Relaxed structures from a DFT study of a free-standing (110) film of 10 cation layers cut from zinc blende (F-43m) GaN; indexed on a 4.5 × 4.5 × 4.5 Å cell, 2×2 cell, with 3 HF taken up on each face per 57 Å² cell

They can include metastable forms, forms that only their symmetry keeps from distorting, and reference structures, such as a clean host or a free molecule. Many lattices were held, and may come from another functional. Learned potentials proposed many of the starting structures, and made any amorphous part.

A film (6 F, 40 Ga, 6 H and 40 N atoms), relaxed in r2SCAN+rVV10:
92
Lattice="6.3653 0 0 0 9.002 0 0 0 31.1" pbc="T T F"
F 3.303 1.107 6.997
F 6.231 1.112 6.986
F 3.258 5.725 7.108
H 4.773 2.76 7.608
H 1.661 7.332 7.578
H 4.678 7.303 7.614
Ga 3.182 0.02 8.39
Ga 6.348 0.012 8.37
N 1.61 3.385 8.416
N 4.752 3.396 8.418
Ga 3.125 4.459 8.401
N 1.584 7.918 8.415
N 4.764 7.899 8.443
Ga 0.047 4.27 8.606
Ga 1.594 2.238 9.937
N 3.171 1.1 9.997
N 6.359 1.104 9.98
Ga 4.755 2.197 10.002
N 3.179 5.613 10.001
N 6.342 5.626 9.964
Ga 1.596 6.721 9.976
Ga 4.745 6.729 9.995
N 1.581 3.348 11.585
N 4.767 3.357 11.568
Ga 3.165 4.478 11.576
Ga 6.365 4.475 11.594
N 1.579 7.853 11.564
N 4.767 7.863 11.579
Ga 3.17 8.98 11.584
Ga 6.36 8.986 11.572
N 3.175 1.105 13.171
N 6.358 1.104 13.167
Ga 1.583 2.23 13.168
Ga 4.767 2.229 13.166
N 3.176 5.607 13.168
N 6.357 5.611 13.166
Ga 1.587 6.733 13.162
Ga 4.763 6.735 13.166
N 1.584 3.356 14.76
N 4.767 3.356 14.754
Ga 3.175 4.481 14.755
Ga 6.359 4.48 14.758
N 1.584 7.857 14.752
N 4.767 7.857 14.759
Ga 3.176 8.982 14.76
Ga 6.359 8.981 14.755
N 6.358 1.104 16.345
Ga 1.584 2.23 16.347
Ga 4.768 2.229 16.346
N 3.176 5.606 16.343
N 6.358 5.607 16.348
Ga 1.586 6.731 16.344
Ga 4.766 6.73 16.347
N 3.176 1.105 16.351
N 1.584 3.355 17.935
N 4.767 3.354 17.935
Ga 3.176 4.48 17.936
Ga 6.357 4.48 17.938
N 1.583 7.857 17.932
N 4.767 7.861 17.939
Ga 3.172 8.983 17.941
Ga 6.361 8.985 17.937
N 3.177 1.101 19.539
N 6.355 1.11 19.525
Ga 1.587 2.228 19.521
Ga 4.763 2.234 19.529
N 3.175 5.598 19.518
N 6.355 5.607 19.534
Ga 1.592 6.729 19.525
Ga 4.757 6.725 19.51
N 1.583 3.35 21.107
N 4.76 3.354 21.121
Ga 6.365 4.446 21.1
N 1.574 7.863 21.1
N 4.776 7.876 21.14
Ga 0.009 8.979 21.109
Ga 3.157 8.972 21.126
Ga 3.159 4.487 21.166
Ga 4.705 6.519 22.497
N 6.354 1.147 22.66
N 3.169 1.166 22.687
Ga 1.571 2.27 22.715
Ga 4.77 2.263 22.73
N 0 5.646 22.684
N 3.141 5.634 22.687
Ga 1.626 6.708 22.701
H 0.073 0.551 23.489
H 3.093 0.58 23.524
H 6.344 5.01 23.493
F 1.494 7.976 23.992
F 1.445 3.36 24.105
F 4.884 3.364 24.114

A film (6 F, 40 Ga, 6 H and 40 N atoms), relaxed in r2SCAN+rVV10:
92
Lattice="6.3653 0 0 0 9.002 0 0 0 31.1" pbc="T T F"
F 3.604 5.576 6.985
F 3.198 1.302 7.144
F 6.353 1.308 7.144
H 4.815 2.741 7.64
H 1.608 2.789 7.593
H 4.712 7.338 7.594
N 1.635 3.439 8.39
N 4.788 3.383 8.442
Ga 3.231 4.53 8.387
N 1.576 7.91 8.399
N 4.767 7.952 8.413
Ga 0.055 8.981 8.373
Ga 3.108 8.972 8.364
Ga 0.014 4.346 8.62
Ga 1.608 6.807 9.905
N 0.005 1.132 10.004
N 3.192 1.116 10.004
Ga 1.613 2.199 10.009
Ga 4.772 2.191 10.03
N 0 5.641 9.97
N 3.185 5.628 9.971
Ga 4.758 6.772 9.961
N 1.594 3.385 11.562
N 4.776 3.387 11.577
Ga 0.002 4.505 11.606
Ga 3.184 4.516 11.569
N 1.596 7.857 11.586
N 4.782 7.871 11.567
Ga 0.017 8.992 11.575
Ga 3.179 8.986 11.581
N 0.005 1.126 13.167
N 3.187 1.126 13.168
Ga 4.778 2.25 13.168
Ga 1.596 2.25 13.162
N 0.004 5.631 13.174
N 3.189 5.627 13.165
Ga 1.599 6.754 13.168
Ga 4.776 6.756 13.163
Ga 0.006 0.002 14.755
Ga 3.186 0.002 14.759
N 1.596 3.377 14.752
N 4.779 3.375 14.758
Ga 0.004 4.499 14.763
Ga 3.189 4.501 14.753
N 1.596 7.878 14.761
N 4.779 7.879 14.755
N 0.005 1.126 16.346
Ga 1.595 2.251 16.344
Ga 4.779 2.25 16.348
N 0.004 5.628 16.35
N 3.188 5.627 16.341
Ga 1.597 6.753 16.347
Ga 4.777 6.752 16.344
N 3.187 1.127 16.351
Ga 0.008 0.004 17.937
Ga 3.185 0.002 17.941
N 1.596 3.376 17.932
N 4.779 3.376 17.936
Ga 0.004 4.5 17.939
Ga 3.188 4.501 17.934
N 1.596 7.878 17.935
N 4.78 7.882 17.938
N 0.003 1.132 19.525
N 3.191 1.122 19.538
Ga 1.6 2.249 19.52
Ga 4.776 2.256 19.53
N 0.003 5.627 19.536
N 3.189 5.618 19.517
Ga 1.605 6.749 19.526
Ga 4.771 6.744 19.509
N 1.599 3.371 21.107
N 4.776 3.374 21.122
Ga 0.015 4.467 21.102
N 1.59 7.882 21.1
N 4.793 7.896 21.138
Ga 0.025 8.999 21.108
Ga 3.174 8.991 21.124
Ga 3.175 4.509 21.166
Ga 4.722 6.541 22.497
N 0.004 1.166 22.66
N 3.184 1.184 22.686
Ga 1.587 2.288 22.713
Ga 4.785 2.28 22.73
N 0.017 5.667 22.685
N 3.159 5.656 22.687
Ga 1.644 6.73 22.702
H 0.09 0.57 23.489
H 3.107 0.598 23.523
H 6.361 5.031 23.494
F 1.511 7.998 23.993
F 1.464 3.379 24.103
F 4.9 3.38 24.115

A film (6 F, 40 Ga, 6 H and 40 N atoms), relaxed in r2SCAN+rVV10:
92
Lattice="6.3653 0 0 0 9.002 0 0 0 31.1" pbc="T T F"
F 3.607 1.078 6.992
F 3.191 5.799 7.144
F 6.351 5.811 7.147
H 4.707 2.836 7.592
H 4.812 7.238 7.641
H 1.604 7.288 7.593
Ga 3.228 0.026 8.388
N 1.572 3.406 8.398
N 4.763 3.45 8.411
Ga 0.051 4.478 8.372
Ga 3.103 4.468 8.365
N 1.631 7.938 8.389
N 4.784 7.881 8.443
Ga 0.009 8.845 8.617
Ga 1.603 2.302 9.904
N 3.181 1.124 9.971
N 6.36 1.138 9.967
Ga 4.753 2.269 9.958
N 0.002 5.63 10.004
N 3.188 5.615 10.004
Ga 1.608 6.697 10.009
Ga 4.768 6.689 10.031
Ga 3.18 0.012 11.569
Ga 6.363 0.001 11.603
N 1.592 3.353 11.585
N 4.778 3.367 11.565
Ga 0.013 4.487 11.574
Ga 3.174 4.482 11.581
N 1.589 7.884 11.561
N 4.772 7.885 11.577
N 3.184 1.122 13.165
N 6.364 1.127 13.172
Ga 1.595 2.249 13.168
Ga 4.771 2.251 13.16
N 0 5.624 13.166
N 3.182 5.624 13.168
Ga 1.591 6.748 13.161
Ga 4.773 6.747 13.168
N 1.591 3.373 14.76
N 4.773 3.375 14.751
Ga 0.001 4.498 14.754
Ga 3.18 4.499 14.758
N 1.59 7.875 14.751
N 4.774 7.873 14.758
Ga 3.184 8.999 14.753
Ga 6.363 8.998 14.762
N 3.182 1.123 16.34
N 6.364 1.125 16.349
Ga 1.592 2.249 16.348
Ga 4.771 2.25 16.342
N 0 5.623 16.345
Ga 1.59 6.747 16.34
Ga 4.774 6.748 16.348
N 3.182 5.625 16.351
Ga 6.362 0.001 17.941
N 1.59 3.374 17.937
N 4.773 3.373 17.934
Ga 3.182 4.498 17.941
Ga 6.364 4.497 17.934
N 1.59 7.879 17.929
N 4.775 7.874 17.935
Ga 3.185 9.001 17.933
N 0.003 1.117 19.536
N 3.182 1.102 19.516
Ga 1.604 2.237 19.528
Ga 4.765 2.232 19.521
N 3.18 5.634 19.54
N 6.362 5.635 19.525
Ga 1.588 6.753 19.499
Ga 4.771 6.764 19.532
Ga 6.343 0.02 21.143
N 1.592 3.38 21.097
N 4.778 3.365 21.097
Ga 3.199 4.447 21.093
Ga 6.359 4.439 21.071
N 1.585 7.89 21.134
N 4.771 7.877 21.13
Ga 3.194 0.052 21.198
Ga 1.599 6.595 22.484
N 3.161 1.156 22.704
N 6.353 1.201 22.69
Ga 1.64 2.229 22.729
Ga 4.692 2.219 22.736
N 0.008 5.631 22.659
N 3.221 5.688 22.712
Ga 4.818 6.778 22.713
H 6.296 0.586 23.509
H 0.036 4.988 23.461
H 3.194 5.038 23.509
F 1.575 3.563 23.953
F 4.78 3.55 23.956
F 5.197 7.832 24.108
